Simulation summary

GdMnRuSn2 (I-4m2) by PBEsol → average volume per atom 20.5 A^3/atom
tetragonal Y2Pb (P4/nmm, No. 129) by r2SCAN → formation energy -0.64 eV per atom
orthorhombic Ir2InB (Cmcm, No. 63), under uniaxial strain of +0.5% in the [010] direction by r2SCAN (remark: doubtful: the average over energy may be far from the value at the Fermi level itself, and can even change the other way) → mean density of states in a window of roughly ±0.2 eV centred on EF 0.291 states/eV per atom
cubic DyCuPb (F-43m, No. 216) by HSE06 → calculated bandgap 0.00 eV
rhombohedral HfPd4Ga3 (R-3m, No. 166) by PET-OMAD-S (machine-learned potential) → average volume per atom 15.2 A^3/atom
rhombohedral LiSmSe2 (R-3m, No. 166) by PBEsol → average volume per atom 23.1 A^3/atom
Cd4PbS3Te2 (Cm) by MACE-MPA-0 (machine-learned potential) → formation energy -0.47 eV per atom
TiRhCoGe (R3m) by PBEsol → largest local magnetic moment (spin contribution) 1.158 μ_B
tetragonal Cd4AgAl3 (P4/mmm, No. 123) by r2SCAN → formation energy 0.13 eV per atom
monoclinic Lu2TaNbN4O2 (Pm, No. 6) by MACE-MPA-0 (machine-learned potential) → Hill-averaged shear modulus GH 54.48 GPa, VRH Young's modulus 145.8 GPa, Poisson's ratio (Hill) 0.338, speed of sound (longitudinal, polycrystalline) 4.927 km/s, aggregate shear-wave velocity VS 2.437 km/s, θD from elastic constants 347.4 K
trigonal Zr2NbSe3Te3 (P3m1, No. 156) by r2SCAN+rVV10 → calculated density 6.145 g cm⁻³, mean NN distance 2.758 Å, a 3.775 Å, unit cell dimension c 19.60 Å, mean bond length between the Zr site and its 6 nearest neighbours 2.784 Å
monoclinic Zr8Co2N (C2/m, No. 12), under uniaxial strain of -1.2% in the [010] direction by PBEsol (remark: doubtful: the average over energy may be far from the value at the Fermi level itself, and can even change the other way) → mean density of states in a window of roughly ±0.4 eV centred on EF 0.925 states/eV per atom